r2SCAN+rVV10 gives Y5Zn2Te2 (Cmcm) a dNN(Zn–Zn) of 2.58 Å, a shortest Y–Zn distance of 2.95 Å and a shortest Y–Te distance of 3.13 Å.
r2SCAN+rVV10 gives Rb3VS4 (Pnma) a splitting of the top two valence bands of 0.00 eV.